Calculated properties

LDA predicts that a neutral In vacancy (next to 10 Ca and 2 In) in Ca<sub>7</sub>In<sub>3</sub>O<sub>2</sub> in Cmmm, No. 65 (24-atom host supercell) (remark: doubtful: the average over energy may be far from the value at the Fermi level itself, and can even change the other way) has an electronic density of states near the Fermi level (within about 0.4 eV) of 0.441 states/eV per atom.
PBEsol gives substitutional O on the N site (site 2 of 2) in β-ditantalum nitride (1 out of 9) an electronic density of states near the Fermi level (within about 0.4 eV) of 0.423 states/eV per atom.
r2SCAN gives a neutral Rh vacancy (site 1 of 3) in SrLa<sub>2</sub>Rh<sub>9</sub> in R-3m, No. 166 (36-atom host supercell) an electronic density of states near the Fermi level (within about 0.4 eV) of 0.975 states/eV per atom.
HISS gives La<sub>6</sub>Pd<sub>9</sub>Au<sub>3</sub>SiSb<sub>11</sub> in C222, No. 21 an electronic density of states near the Fermi level (within about 0.4 eV) of 0.274 states/eV per atom.
v2-sregTM predicts that a neutral Sr vacancy (site 3 of 3) in Sr<sub>3</sub>CaFe<sub>4</sub>O<sub>12</sub> in Amm2, No. 38 (40-atom host supercell) has an electronic density of states near the Fermi level (within about 0.4 eV) of 0.278 states/eV per atom, a spin polarization near E<sub>F</sub> of -28.53 % and a maximum local spin moment of 2.903 μ_B.
r2SCAN predicts that substitutional In on the Ga site (site 1 of 4) in Ga<sub>4</sub>PSb<sub>3</sub> in R3m, No. 160 (1 out of 16) has an electronic density of states near the Fermi level (within about 0.4 eV) of 0.046 states/eV per atom.
optB88-vdW predicts that the neutral Ca self-interstitial in Ca<sub>2</sub>Pd<sub>4</sub>PAs<sub>3</sub> in P-4m2, No. 115 (40-atom host supercell) has an electronic density of states near the Fermi level (within about 0.4 eV) of 0.381 states/eV per atom.
HSE06 gives LaY3AgAu in I4/mmm an electronic density of states near the Fermi level (within about 0.4 eV) of 0.837 states/eV per atom.
r2SCAN+rVV10+SOC predicts that a neutral Ru vacancy (next to 3 Al, 3 Ni, 3 Ru and 5 Ti) in Ti<sub>2</sub>Ru<sub>2</sub>NiAl in P3m1, No. 156 (36-atom host supercell) has an electronic density of states near the Fermi level (within about 0.4 eV) of 0.657 states/eV per atom.
HSEsol gives a neutral W vacancy (next to 2 Mo and 6 W) in W<sub>8</sub>Mo in I4/mmm, No. 139 (27-atom host supercell) an electronic density of states near the Fermi level (within about 0.4 eV) of 0.427 states/eV per atom.
PBEsol gives Zr<sub>10</sub>Ga<sub>6</sub>C in P-31m, No. 162 an electronic density of states near the Fermi level (within about 0.4 eV) of 0.841 states/eV per atom.
r2SCAN+rVV10 predicts that substitutional Mo on the W site (site 1 of 3) in NbW<sub>3</sub>Se<sub>6</sub>Te<sub>2</sub> in Pm, No. 6 (1 out of 6) has an electronic density of states near the Fermi level (within about 0.4 eV) of 0.270 states/eV per atom.
r2SCAN predicts that a neutral La vacancy (next to 4 As, 4 Ge and 8 Pd) in La<sub>2</sub>Pd<sub>4</sub>Ge<sub>3</sub>As in P4mm, No. 99 (30-atom host supercell) has an electronic density of states near the Fermi level (within about 0.4 eV) of 0.538 states/eV per atom.
GAM gives substitutional vanadium on the Mo site (14-fold site) in Mo<sub>4</sub>Co<sub>3</sub> in P6/mmm, No. 191 (6.25% V-doped) an electronic density of states near the Fermi level (within about 0.4 eV) of 1.192 states/eV per atom.
PBEsol predicts that a neutral Hf vacancy in HfPd<sub>2</sub>In in P4/mmm, No. 123 (32-atom host supercell) has an electronic density of states near the Fermi level (within about 0.4 eV) of 0.530 states/eV per atom.
r2SCAN+SOC gives Sc substituting for Hf (site 1 of 2) in Hf2TiNbSi8 in Pm (1 in 4) an electronic density of states near the Fermi level (within about 0.4 eV) of 0.299 states/eV per atom.